DFT results

At the SevenNet-0 (machine-learned potential) level, Ti<sub>2</sub>MgO<sub>4</sub> [I4/mmm] shows a frequency of the lowest Γ-point optical mode (negative values denote imaginary frequencies) of -234.2 cm-1.
According to DFT-PBEsol, t-HfO<sub>2</sub> (+2% uniaxial strain along [001], other dimensions held) has a frequency of the lowest Γ-point optical mode (negative values denote imaginary frequencies) of 73.33 cm-1.
According to PBEsol+D3(BJ), wurtzite CdSe [P6<sub>3</sub>mc] has a frequency of the lowest Γ-point optical mode (negative values denote imaginary frequencies) of 26.01 cm-1.
At the DFT-PBEsol level, VTaO<sub>5</sub> [I4mm] shows a frequency of the lowest Γ-point optical mode (negative values denote imaginary frequencies) of -369.7 cm-1.
At the PET-OMat-S (machine-learned potential) level, Ag<sub>2</sub>MnLa [P4/mmm] shows a frequency of the lowest Γ-point optical mode (negative values denote imaginary frequencies) of 81.74 cm-1.
At the PET-OMAD-S (machine-learned potential) level, Ta<sub>5</sub>TiC<sub>6</sub> [P-3m1] shows a frequency of the lowest Γ-point optical mode (negative values denote imaginary frequencies) of 70.48 cm-1.
At the DFT-PBE level, cubic TiS2 [Fd-3m] (+0.75% biaxial strain in the (001) plane) shows a frequency of the lowest Γ-point optical mode (negative values denote imaginary frequencies) of -83.29 cm-1.
According to GFN1-xTB (tight binding), Ge<sub>3</sub>Si [P-4m2] (+1.5% uniaxial strain along [100], other dimensions held) has a frequency of the lowest Γ-point optical mode (negative values denote imaginary frequencies) of 72.92 cm-1.